Calculated properties

When H migration by the interstitial mechanism in Ta4N3 (space group I4/mmm) is calculated with r2SCAN+rVV10 on rescaled r2SCAN geometries (remark: not checked against measurements), the migration barrier for 3D diffusion without ZPE correction is 3.24 eV and the 3D diffusion barrier with r2SCAN zero-point correction is 3.36 eV. When an O vacancy near the interface of monoclinic HfO2(001) on amorphous SiO2 (2.2 Å into the amorphous SiO2 from interface 1, total charge 0, reaction: among the atoms of Si-Si + HCl, a step that breaks Si-Si and Cl-H and forms Hf-Cl, Hf-O, Si-Cl, Si-O and Si-H) is calculated with RPBE (remark: one path at one site in one model; not checked against measurements), the reaction energy is -1.17 eV. We ran BEEF-vdW on rev-vdW-DF2 geometries on an ordered monolayer of the carboxylic acid C7HF5O2 (R-COOH → RCOO* + H*, R = pentafluorophenyl, H* on a surface anion) on uncoated Cu$_{2}$O(111) substrate (remark: this kind of calculation missed its lab check; a non-stoichiometric surface may be more stable; at one density or more, includes a rearrangement of the surface; at one density or more, protons moved, so the layer isn't quite the equation's product) and found that its packing density with the lower energy per molecule (2.15 vs. 3.23) is 3.23 molecules/nm². When substitutional Sr on the Sb site in monoclinic BiSbTe$_{3}$ (space group P2/m) (ordered structure, atoms exchanged with the bulk elements) is calculated with r2SCAN+rVV10 with HSE06 band edges (remark: an unsure finite-size correction; not checked against measurements), the midgap formation energy is -3.28 eV and the favoured charge state with the Fermi energy at the middle of the band gap is -1 e. When the reaction Ni(EtCp)2(g) + 3/2 AlI3(g) → NiAl(s) + 1/2 AlI(g) + 7 C2H2(g) + 4 HI(g) is calculated with ωB97M-V with measured sublimation enthalpies and rev-vdW-DF2's formation energy of the solid (remark: this method missed its lab check), the enthalpy of reaction at 298 K is 18.01 eV. When the complex formed by substitutional F on the O site and substitutional Li on the Ga site in beta-gallium oxide (charge +1, spin 1, on the Ga site with 4 O at a mean 1.84 Å and the O site with 3 Ga at a mean 1.91 Å, about Cs symmetry, nucleus: Ga with 4 O at 1.82 to 1.89 Å, 1.89 Å from the atom with the most spin, mean of 2 alike) is calculated with HSE06 hybrid DFT (remark: the isotropic part lacks core polarization), the ⁶⁹Ga principal hyperfine coupling constant (smallest in magnitude) is -38.1 MHz, the ⁶⁹Ga principal hyperfine coupling constant (second largest in magnitude) is -39.6 MHz and the ⁶⁹Ga principal hyperfine coupling constant (largest in magnitude) is -40.4 MHz. When a free-standing 1.41 nm thick (100) film of Mo3Si (space group Pm-3n) (11 atomic layers, both faces Mo/Si-terminated, 300 K, current along the more conductive in-plane <100> axis) is calculated with RPBE on rescaled r2SCAN geometries (remark: not checked against measurements), the width-normalised Sharvin conductance G$_{Sh}$/W is 13.0 G₀/nm, the Sharvin conductance per unit area is 0.711 ×10¹⁵ S/m², the specific ballistic conductance (G/A) divided by its bulk value is 0.884 and the bulk-normalized conductivity (CRTA, same τ as bulk) is 0.544. We ran ωB97X-D3(BJ) on the gas-phase ligand exchange Sc(Me-amd)Cp2 + AlCl3 → Sc(Me-amd)CpCl + AlCpCl2 (Me-amd: N,N'-dimethylacetamidinate) and found that its ΔS of reaction at 1 bar and 298 K is 32.8 J/(mol K) and its zero-point energy difference (products minus reactants) is 0.3 kJ mol⁻¹. We ran r2SCAN meta-GGA on the complex formed by an O self-interstitial and an O self-interstitial in monoclinic IGZO (InGaZnO$_{4}$) (space group P2/m) (cation-ordered structure, total magnetic moment 1 μB for q = +1 and 0 μB for q = 0) (remark: one charge is never the lowest (negative U); the pair isn't bound at some charges; one vibration describes it poorly; one charge would lose its carrier to a band; from an extrapolated curve; such values missed their lab check) and found that its Huang–Rhys S of the final charge state +1 after a vertical transition at the geometry of charge state 0 is 24. We ran r2SCAN+rVV10 on the band of the torsion of OH bonded to Si (one mode per cell) at the reacting site after the step O-H* + SiMe3(OEt) → O-SiMe2(OEt)* + CH4 on α-cristobalite SiO$_{2}$(101) with a single-silanol density of 4.9 nm⁻² (simulation cell of 1.6 nm²) (remark: not checked against measurements; the product may have lower forms; less sure, as it couples to atoms that were held) and found that its IR intensity per cell with the field normal to the surface is 5.4 km/mol. We ran ωB97X-D3(BJ) on the transition state of the gas-phase oxidative addition Rh(C2H4)Cp + SiHCl3 → RhH(SiCl3)(C2H4)Cp (singlet path) and found that its length of the breaking Si–H bond is 1.48 Å, its Si–H Mayer BO (bond being broken) is 0.88, its bond-forming Rh···Si distance is 3.11 Å, its BO_Mayer(Rh–Si) of the forming bond is 0.09, its bond-forming Rh···H distance is 2.31 Å and its BO_Mayer(Rh–H) of the forming bond is 0.07. When an O atom (bonded to 2 Ga and 1 Zn; 2.93 Å from the defect) at interstitial H (charge -1; as a hydroxyl; nearest metals Zn at 2.4 Å, Ga at 2.5 Å, Ga at 2.6 Å, Zn at 2.6 Å and Ga at 2.9 Å) in gallium zinc oxide (amorphous, 1 Ga per 1 Zn) is calculated with LAK on r2SCAN geometries (remark: such values missed their lab check; a learned potential made the glass; metals trap two of the electrons), the oxygen-17 quadrupolar coupling C_Q is 4.49 MHz. We ran LC-ωPBE-D3(BJ)/SMD//B3LYP-D4 with no outer waters on the aqueous conversion of [WO2(C7H4O3)(OH)(H2O)]⁻ (distorted octahedral, singlet, ligand bound by 1 carboxyl O and 1 phenolic O) to [WO2(C7H5O3)(OH)2]⁻ (trigonal bipyramidal, singlet, ligand bound by 1 carboxyl O, protonated at phenolic O) (balanced by liquid water; ligand, in any protonation state: salicylate) (remark: not checked against measurements) and found that its ΔG° at 25 °C is 8.6 kJ mol⁻¹. When the reaction TiF4(g) + 3/2 (CH3)3CNH2(g) → TiN(s) + CH3C(CH2)CH3(g) + 1/2 CH3C(CH3)NH(g) + 1/6 CH3CHCH2(g) + 4 HF(g) is calculated with r2SCAN+rVV10//rev-vdW-DF2 (remark: this method missed its lab check, putting depositions too far uphill), the reaction energy (electronic) is 4.46 eV, the Gibbs free energy change at 200 °C for gaseous reactants and products each at 1 bar is 2.09 eV, the Gibbs free energy change at 300 °C for gaseous reactants and products each at 1 bar is 1.65 eV and the Gibbs free energy change at 400 °C for gaseous reactants and products each at 1 bar is 1.21 eV. When the complex formed by substitutional F on the C site and substitutional vanadium on the Si site in 4H-silicon carbide (space group P6$_{3}$mc) (4H polytype, charge -1, spin 3/2, on the hexagonal site of Si and the quasi-cubic site of C, about Cs symmetry, nucleus: C with 3 Si at 1.84 to 1.85 Å and 1 V at 2.13 Å, 2.13 Å from the atom with the most spin, mean of 2 alike) is calculated with r2SCAN on HSE06 geometries, the site spin magnetisation (Voronoi-cell integration) is 0.010 electrons. We ran a mean-field microkinetic model on optB88-vdW//rev-vdW-DF2 (worse than guessing on published processes) on thermal ALD of ScSi on Sc/Si-terminated ScSi(010) (axes c < a < b) from Sc(N(CH3)2)3, then SiCl4, then H2 (doses: 10 Pa for 2 s then 100 Pa for 10 s then 100 Pa for 10 s, with 5 s purges) (remark: this model missed its lab check; the model has no silicide that is richer in Si; growth from the precursor alone may be false; the model has no sink for the precursor's carbon, so any that stays limits growth; some by-products' volatility is assumed; saturation is unsure, as dense layers rebuild the surface; self-limited growth, off the film's composition, with solid ScN favoured) and found that its net Sc GPC at 400 °C is 0.20 atoms/nm². We ran harmonic transition-state theory on RPBE//rev-vdW-DF2 on the reaction CNH* → CN* + H* on Si-terminated HfSi(210) (axes b < c < a) and found that its log10 k$_{f}$(200 °C) in s⁻¹ is 6.4, its log10 k$_{f}$(300 °C) in s⁻¹ is 7.7, its log10 k$_{f}$(400 °C) in s⁻¹ is 8.6 and its 300 °C reverse rate constant per site at unit coverages, log10(k/s⁻¹) is 6.8. We ran r2SCAN meta-GGA on B on Al's site next to Y on Al's site in wurtzite AlN (space group P63mc) (charge -1, Cs symmetry, local vibrational mode: the 2nd highest of 3, mostly of atoms other than the defect's B, in a phonon gap) (remark: its lab check passed, but had no case like this) and found that its vibrational frequency in the harmonic approximation is 607 cm⁻¹ and its harmonic vibrational frequency with one ¹⁴N atom 1.60 Å from the defect's B replaced by ¹⁵N is 600 cm⁻¹. We ran r2SCAN + one-dimensional multiphonon theory with HSE06 coupling on the complex formed by substitutional Al on the Si site and substitutional C on the Si site in β-silicon nitride (total magnetic moment 0 μB for q = -1 and 1 μB for q = -2) (remark: the pair isn't bound at some charges; such values missed their lab check badly, and real capture can be far faster) and found that its direct multiphonon electron capture cross-section at room temperature, charge state -1 is 9.8e-20 cm². When La on Hf's site next to W on Hf's site in HfZrO4 (space group Pc) (polar orthorhombic phase, Hf and Zr in alternate (001) planes, charge -1, spin 1, about C1 symmetry, nucleus: O with 2 Zr at 2.08 to 2.34 Å, 1 W at 2.12 Å, 1 Hf at 2.21 Å and 1 O at 2.39 Å, 2.12 Å from the atom with the most spin) is calculated with HSE06 hybrid DFT, the ¹⁷O isotropic hyperfine coupling constant is 1.00 MHz, the axial component of the ¹⁷O hyperfine tensor, (A∥ − A$_{iso}$)/2 is 2.33 MHz, the ¹⁷O quadrupolar coupling constant C$_{Q}$ is -2.85 MHz, the asymmetry parameter η is 0.55, the site spin magnetisation (Voronoi-cell integration) is 0.046 electrons and the atomic p spin population ρ$_{p}$ (PAW sphere) is 0.008 electrons. When the etch step (*Ge)2(*SiH)Ge• + CF4(g) → (*Ge)2(*SiH)GeF + CF3(g) (the dangling bond taking F from CF4) on (100)-oriented Si$_{0.5}$Ge$_{0.5}$ with a 2×1 surface whose dimer atoms each carry one H (in-plane cell area of 1.22 nm²) is calculated with transition-state theory on HSE06-D3(BJ)//r2SCAN+rVV10 with a ωB97M-V cluster correction (remark: r2SCAN+rVV10 missed its lab check on barriers; one random arrangement of the alloy; semilocal DFT tends to lower or remove radicals' barriers), the log base 10 of the number of barrier crossings per second per open site from the gas at 25 °C and 1 Torr is -27.4, the log base 10 of the number of barrier crossings per second per open site from the gas at 250 °C and 1 Torr is -14.1, the log base 10 of the number of barrier crossings per second per open site from the gas at 600 °C and 1 Torr is -6.7, the log₁₀ of the surface reaction rate constant k (s⁻¹) from the adsorbed state at 25 °C is -19.4 and the log₁₀ of the surface reaction rate constant k (s⁻¹) from the adsorbed state at 250 °C is -5.4. We ran HSE06 hybrid DFT on the complex formed by substitutional C on the O site and substitutional Ta on the Hf site in baddeleyite-type hafnium oxide (charge-state-specific ground-state geometry) (remark: not checked against measurements) and found that its Ω$_{rel}$ for q = -1 with E$_{F}$ at the valence-band maximum is 1.9 Å³, its Ω$_{rel}$ for q = -1 with E$_{F}$ at the conduction-band minimum is 1.9 Å³, its gradient of formation energy against tensile biaxial strain, (001) plane, charge -1, p-type limit (E$_{F}$ at VBM) is -25 meV/% and its linear coefficient of E$_{f}$(ε) for uniaxial stress in the [100] direction, ε > 0 in tension, charge state -1, ε$_{F}$ at the VBM is -46 meV/%. We ran rev-vdW-DF2 on Rh(CH$_{2}$CHCH$_{2}$)$_{3}$(a) → Rh(CH$_{2}$CHCH$_{2}$)$_{2}$(CH$_{2}$CHCH)(a) + H(a) on the Rh(211) surface with a preadsorbed oxygen density of 7.9 atoms/nm² (A = 1.78 nm²) (remark: this method missed its lab check on clean surfaces' barriers; it binds differently on the clean surface) and found that its change in transition-state energy from the clean surface, with both energies relative to the gas is 2.24 eV. We ran r2SCAN ΔSCF on HSE06 geometries on an N atom (bonded to 1 H at 1.02 Å and 3 Si at 1.87 to 1.94 Å; bonded to the added H; 1.0 Å into the 4H-SiC from the interface at the C face (000-1) of 4H-SiC) at interstitial H (charge +1; at the interface at the C face (000-1) of 4H-SiC) in a stack of 4H-SiC with a nitrided SiO$_{2}$ dielectric on its polar faces (remark: atoms' shifts narrowly missed their lab check; one small model of the interface) and found that its E$_{B}$(N 1s, with defect) − E$_{B}$(N 1s, same atom without defect) is 2.55 eV.